DFT results

When a C substitutional on B complexed with an Al substitutional on B (C(B)–Al(B)) in hexagonal boron nitride (C1-symmetric configuration, charge +1, at the experimental lattice) is calculated with PBEsol, the interatomic distance d_C–N from the defect C, averaged over 2 adjacent N atoms is 1.352 angstrom. When a C substitutional on N complexed with a Be substitutional on Al (C(N)–Be(Al)) in w-aluminium nitride (C1-symmetric defect with net charge +4) is calculated with HSE06 at r2SCAN's lattice, the mean C–N distance over 2 neighbors of the defect C atom in a 72-site cell with one k-point is 1.390 angstrom and the mean Be–N distance over 2 neighbors of the defect Be atom in a 72-site cell with one k-point is 1.676 angstrom.